- ScAl (space group Pm-3m), dissolved Ti, rich limits set by the pure elements or spontaneous vacancies, ignoring other compounds: optB86b-vdW on r2SCAN geometries (remark: the same calculation in r2SCAN missed its lab check; this route is in doubt) equilibrium activation energy for diffusion by the Sc vacancy mechanism, relative to its most stable site (Sc-rich limit) 3.69 eV, equilibrium activation energy for diffusion by the Al vacancy mechanism, relative to its most stable site (Sc-rich limit) 3.22 eV, equilibrium activation energy for diffusion by the Sc vacancy mechanism, relative to its most stable site (Al-rich limit) 1.75 eV, equilibrium activation energy for diffusion by the Al vacancy mechanism, relative to its most stable site (Al-rich limit) 5.09 eV